{"formula": "CeAg2As2", "sg": "No. 164", "xc": "PET-OMat-S (machine-learned potential)", "lowest optical phonon at the zone centre (negative if imaginary) [cm⁻¹]": 69.61}